Simulation summary

Calculations on perovskite-phase SrTiO$_3$ with 1 zinc and 2 niobium co-substituted for titanium in every 8 formula units (lowest arrangement found, stress-free, space group P1, pseudocubic axes a ≤ b ≤ c) with PBEsol on r2SCAN+rVV10 geometries (remark: this method missed its lab check; functionals give different space groups) yield a high-frequency dielectric constant along a of 5.78, an ε$_∞$ along b of 5.79 and a clamped-ion dielectric constant in the c direction of 5.68.
With r2SCAN+rVV10//rev-vdW-DF2, we obtain for CH$_2$N(ads) → HCN(ads) + H(ads) on Si-terminated CoSi$_2$(111) (remark: the same calculation in rev-vdW-DF2 missed its lab check) an activation energy from the adsorbed reactant of 1.08 eV.
With HSE06 on r2SCAN geometries, we obtain for a Ga atom (neighbours O at 1.82, 1.87 and 1.94 Å; nearest metal Zn at 2.88 Å; 1.89 Å from the defect) with the most spin in its sphere at an O vacancy (charge +1; the missing O was bonded to 1 In, 1 Ga and 1 Zn; nearest metals Ga at 1.9 Å, Zn at 2.3 Å, In at 2.6 Å, Zn at 3.0 Å and In at 3.5 Å) in non-crystalline In–Ga–Zn oxide with [In]:[Ga]:[Zn] = 4:2:3 (remark: not checked against measurements; a learned potential made the glass; it may ionize in a larger cell; this method's Ga and In couplings were 30 to 70% too small in two measured radicals; the isotropic part lacks core polarization; this form is never the stable one in HSE06) a ⁶⁹Ga isotropic hyperfine coupling constant of 2910 MHz, a principal ⁶⁹Ga hyperfine coupling constant of smallest magnitude of 2829 MHz, an intermediate-magnitude principal value of the ⁶⁹Ga hyperfine tensor of 2830 MHz and a principal ⁶⁹Ga HFCC (largest in magnitude) of 3071 MHz.
With LAK on r2SCAN geometries, we obtain for an O atom (bonded to 2 In and 1 Zn; to 2 In and 2 Zn without the defect; 1.78 Å from the defect) at interstitial H (charge +1; as a hydroxyl; nearest metals Zn at 2.3 Å, In at 2.5 Å, Zn at 2.6 Å, In at 2.7 Å and Zn at 3.2 Å) in non-crystalline In–Ga–Zn oxide with [In]:[Ga]:[Zn] = 1:1:2 (remark: such values missed their lab check; a learned potential made the glass) a ¹⁷O quadrupolar coupling constant C_Q of 3.69 MHz.
Calculations on the dissociative attachment process e + SeBr$_2$ → Br + SeBr⁻ in the gas phase with B2GP-PLYP-D3(BJ)//ωB97X-D3(BJ) (remark: not checked against measurements) yield a thermodynamic energy threshold E$_{thr}$ at 0 K of -0.44 eV.
Calculations on the gas-phase reaction WO2(OiPr)2 → WO2H(OiPr) + Me2CO with ωB97M(2)//PBE0-D3(BJ) (remark: not checked against measurements) yield a molar enthalpy of reaction, Δ_rH_m, at 298 K of 168.3 kJ mol⁻¹.
With r2SCAN+rVV10, we obtain for the reaction [CHO2]* + MoCl5 → Cl* + [CHO2]MoCl4 at a full inhibitor layer of HCOOH (bound by HCOOH + OH* → CHO2* + H2O; 4.1 per nm²) on amorphous SiO$_2$ with 4.1 OH/nm² (1.45 nm² cell) (remark: not checked against measurements; an unconfirmed saddle; one patch of a glass that a learned potential made; the slab has a lower form) an E$_{TS}$ relative to the separated reactants of 0.24 eV and an activation energy from the adsorbed state of 1.20 eV.
Calculations on a vacancy of Se beside a vacancy of Se across the layer in free-standing monolayer GeSe (puckered) with dielectric-dependent range-separated hybrid r2SCAN (remark: the defect holds the carrier little better than the perfect sheet does; the same atoms are lower as another defect; an unsure charge correction; a charge is only barely stable; such values missed their lab check) yield a charge-state transition level (−/2−) referenced to the VBM of 2.33 eV, a charge-state transition level (−/2−) under the CBM of 0.32 eV and a defect level ε(-1/-2) with respect to the vacuum level of -3.18 eV.
With PBEsol + Boltzmann transport with a constant mean free path, we obtain for tungsten diphosphide (Cmc2$_1$) (r2SCAN structure, axes a < c < b) (remark: not checked against measurements) a transverse Lorentz-force magnetoresistance Δρ/ρ (mean over three axes, B × MFP = 100 T nm) of 0.56 %, a transverse Lorentz-force magnetoresistance Δρ/ρ (mean over three axes, B × MFP = 1000 T nm) of 28 %, an orbital contribution to the longitudinal magnetoresistance at Bλ = 100 T nm, averaged over x, y and z of 0.086 % and an orbital contribution to the longitudinal magnetoresistance at Bλ = 1000 T nm, averaged over x, y and z of 4.8 %.
Calculations on Pca2₁ Hf$_{0.5}$Zr$_{0.5}$O$_2$ with Al on 6.25% and Ta on 6.25% of the cation sites (stress-free, one quasi-random Hf14Zr14Al2Ta2O64 cell, lowest unconstrained path found for polarization reversal in 32 formula units) with r2SCAN+rVV10 (remark: not checked against measurements) yield a transition-state energy for polarization switching, relative to the initial polar state of 27.3 meV per formula unit.
With HSE06, we obtain for O_N in the TiN(001)/a-HfO$_2$/TiN(001) stack (4.2 Å inside the electrode from interface 1, at a site bonded to 6 Ti, 8.6×10¹³ per cm²) (remark: one site in one model) a net Bader charge of the O atom of -1.49 e.
With r2SCAN+rVV10, we obtain for the band of the antisymmetric Al-N stretch of NH bonded to three Al (mixed with the skeletal bend at NH bonded to three Al; skeletal bend at Al bonded to F and three N; 7 modes per cell) on AlN(10-10), with one F on each top Al and one H on each top N (0.9 nm² cell) an avg. bond length (stretching bonds) of 1.887 angstrom, a bond-projected interatomic force constant in Cartesian coordinates of 9.6 eV/Å² and a relative weight of the specified vibration in the band of 57 %.
Calculations on the gas-phase reaction [InH2Br]2 → 2 InH2Br with a collision-limit estimate on r2SCAN-D4//PBE0-D3(BJ) (remark: not checked against measurements) yield a maximum possible log10 k∞ at 200 °C, k∞ in s⁻¹ of 3.9, a maximum possible log10 k∞ at 300 °C, k∞ in s⁻¹ of 6.3 and a maximum possible log10 k∞ at 400 °C, k∞ in s⁻¹ of 8.0.
Calculations on e + CrH → Cr+ + H- + e (ion-pair production, gas phase) with PBE0-D3(BJ)//ωB97X-D3(BJ) (remark: not checked against measurements) yield a thermodynamic energy threshold E$_{thr}$ at 0 K of 8.55 eV.
With r2SCAN ΔSCF on r2SCAN+rVV10 geometries, we obtain for a C atom (in C2H5S; bonded to 3 H and C) of reacted EtSH (split into C2H5S (on Zn) and H (on O)) on hydroxylated wurtzite ZnO(0001), with 5.6 bridging OH per nm² (coverage 0.92 per nm²) (remark: not checked against measurements; the slab has an unscreened polarization field; other products may be lower) a C 1s XPS chemical shift from C bound to 3 H and one C in gas-phase CH3CH2SH of -2.35 eV, an initial-state part of the C 1s shift (relative to C bonded to 3 H and C in gaseous EtSH) of -0.89 eV and a final-state (screening) part of the C 1s shift (relative to C bonded to 3 H and C in gaseous EtSH) of -1.46 eV.
With HSE06, we obtain for In on B's site in h-BN (P63/mmc) (with the pure elements as reservoirs) (remark: not checked against measurements) an E$_{form}$ (E$_F$ at midgap) of 7.48 eV, an equilibrium charge state for a mid-gap Fermi level of 0.00 e, a formation energy E$_f$ of the defect with charge +1 for a Fermi level at the top of the valence band of 6.92 eV, a formation energy E$_f$ of the defect with charge 0 for a Fermi level at the top of the valence band of 7.48 eV and a formation energy E$_f$ of the defect with charge -2 for a Fermi level at the top of the valence band of 15.63 eV.
Calculations on CHNH$_2$(ads) → CHNH(ads) + H(ads) on Al-terminated Al$_3$Ti(110) with harmonic transition-state theory on rev-vdW-DF2 (remark: this method missed its lab check on barriers) yield a log10 of the forward rate coefficient in s⁻¹ at 200 °C of 4.8, a log10 of the forward rate coefficient in s⁻¹ at 300 °C of 6.2, a log10 of the forward rate coefficient in s⁻¹ at 400 °C of 7.1 and a log10 of the reverse reaction rate per site in s⁻¹ at unit coverages and 300 °C of 2.7.
Calculations on the H + B system (two neutral atoms in free space) (lowest electronic state found, head-on collision, by centre-of-mass energy) with scalar-relativistic PBE0 (remark: not checked against measurements) yield a r$_{min}$(E = 1 eV) of 0.791 angstrom, a r$_{min}$(E = 3 eV) of 0.735 angstrom, a r$_{min}$(E = 10 eV) of 0.615 angstrom, a r$_{min}$(E = 30 eV) of 0.457 angstrom, a r$_{min}$(E = 100 eV) of 0.2672 angstrom and a r$_{min}$(E = 300 eV) of 0.1336 angstrom.
Calculations on an In atom (neighbours O at 2.08, 2.08, 2.29 and 2.38 Å; nearest metal Ga at 3.19 Å; 2.04 Å from the defect) with the most spin in its sphere at an O vacancy (charge +1; the missing O was bonded to 2 In and 1 Ga; nearest metals In at 2.0 Å, In at 2.1 Å, Ga at 2.3 Å, Ga at 3.5 Å and In at 3.8 Å) in InGaZnO$_4$ (amorphous, quench rate = 270 K/ps) with LAK on r2SCAN geometries (remark: a learned potential made the glass; this form is never the stable one in HSE06) yield an integrated s spin density within the atom's PAW sphere of 0.148 electrons, a spin-up minus spin-down p occupancy of the atom's PAW sphere of 0.086 electrons and an on-site d spin population (PAW sphere) of 0.000 electrons.
Calculations on the third transition state in the aqueous cleavage of the Si-Ge bond of SiH2(OH)-Ge(GeH3)3 (a cluster model of SiGe) by HF (3 further explicit waters, etchant at 1 mol/L, associative path; at this point: H transfer) with B3LYP-D4/C-PCM yield a Si(central)–Ge(leaving) bond length of 4.648 angstrom and a magnitude of the imaginary vibrational frequency of 978 cm⁻¹.
Calculations on Si-F cleavage by H$_3$PO$_4$(aq) in SiF$_3$-F (3 further explicit waters, etchant at 1 mol/L, associative path) with ωB97M-V/SMD//B3LYP-D4 (remark: this method missed its lab check) yield an electronic energy of the product complex relative to the isolated reactants of -47.6 kJ mol⁻¹.
With ωB97M-V without VV10//ωB97X-D3(BJ), we obtain for gaseous Sc(NH2) (name: amidoscandium) (remark: not checked against measurements) a static electronic polarizability (α$_{xx}$ + α$_{yy}$ + α$_{zz}$)/3 of 17.1 Å^3.
With harmonic transition-state theory on rev-vdW-DF2, we obtain for breakdown of CCH$_2$CHCH(O)CHC already adsorbed on ruthenium (0001) into CHCH(O)CHC* and CH$_2$C* (remark: this method missed its lab check on barriers) a log10 of the forward rate coefficient in s⁻¹ at 200 °C of 6.2, a log10 of the forward rate coefficient in s⁻¹ at 300 °C of 7.4, a log10 of the forward rate coefficient in s⁻¹ at 400 °C of 8.3 and a log10 of the reverse reaction rate per site in s⁻¹ at unit coverages and 300 °C of 6.3.
With HSE06, we obtain for a complex of substitutional Al on the Ga site and an O self-interstitial in beta-gallium oxide (in its lowest form at each charge) (remark: not checked against measurements) a thermodynamic transition level ε(0/-2) relative to the valence band maximum at a hydrostatic volumetric strain of -1.5% of 3.264 eV, a thermodynamic transition level ε(0/-2) relative to the valence band maximum at a hydrostatic volumetric strain of +1.5% of 3.244 eV, a Fermi level above E$_V$ at which the stable charge state changes between 0 and -2, at -1% strain under uniaxial stress along [100] of 3.208 eV and a Fermi level above E$_V$ at which the stable charge state changes between 0 and -2, at +1% strain under uniaxial stress along [100] of 3.303 eV.
Calculations on an N atom (bonded to 3 Si at 1.71 to 1.79 Å; 3.1 Å from the defect's centre; 3.9 Å into the amorphous Si3N4 from the interface) at an N vacancy (charge +1; 5.8 Å into the amorphous Si3N4 from the interface) in a stack of Si$_3$N$_4$ with an overlayer of SiO$_2$ with PBEsol ΔSCF on HSE06 geometries (remark: atoms' shifts narrowly missed their lab check; one small model of the interface; atoms move off their sites) yield a final-state relaxation contribution to the N 1s BE shift vs. the same atom with no defect of -0.01 eV.
Calculations on dysprosium-doped HfO$_2$, monoclinic P21/c polymorph, 12.5% cation-site substitution, 3.12% of O sites vacant as compensation (stress-free, one quasi-random Hf28Dy4O62 cell) with r2SCAN (remark: not checked against measurements) yield a mean optical dielectric constant of 4.44.
Calculations on the cyclo[BBB](ad) → BBB(ad) isomerization at the Rh(211) surface with harmonic transition-state theory on r2SCAN+rVV10//rev-vdW-DF2 (remark: the same calculation in rev-vdW-DF2 missed its lab check on barriers; the surface itself rearranges; the saddle has no imaginary mode on a rigid slab; the barrier may be too low, as DFT didn't follow the whole path; the slab's lower magnetic state isn't used) yield a log10(k$_{rev}$/s⁻¹) at 300 °C of 4.7.
With HISS, we obtain for interstitial H near the interface of amorphous Hf0.5Zr0.5O2 on amorphous SiO2 (1.3 Å into the amorphous SiO2 from interface 1, bonded to 1 O at charge +1, bonded to 1 Si at charge -1, Fermi level at the VBM of amorphous Hf0.5Zr0.5O2, against H2 molecules) (remark: one site in one model; its depth differs with its charge; not checked against measurements) a formation energy (q = -1) of 4.85 eV.
Calculations on the gas-phase reaction CHICO → CHI + CO with optB88-vdW//PBE0-D3(BJ) (remark: not checked against measurements; a ground state's spin is unsure) yield a 298 K enthalpy of reaction of 292.5 kJ mol⁻¹.
Calculations on the gas-phase oxidative addition Rh(MeCp) + SiH2Cl2 → Rh(SiH2Cl)(MeCp)Cl with PW6B95-D3(BJ)//ωB97X-D3(BJ) (remark: the same calculation in ωB97M-V missed its lab check on transition metals' reaction enthalpies) yield a H(products) − H(reactants) at 298 K of -173.8 kJ mol⁻¹.
Calculations on Hf substituting for Cu at an extrinsic stacking fault (ESF) on (111) in copper (Fm$\bar{3}$m) with PBEsol on r2SCAN geometries (remark: not checked against measurements) yield a segregation energy at the site closest to the fault plane (negative = bound) of -0.058 eV.
With ωB97M-V//ωB97X-D3(BJ), we obtain for the gas-phase dissociative ionization e⁻ + Ga(allyl)Me2 → Ga(allyl)Me⁺ + CH3 + 2 e⁻ (remark: not checked against measurements) a thermodynamic energy threshold E$_{thr}$ at 0 K of 9.08 eV.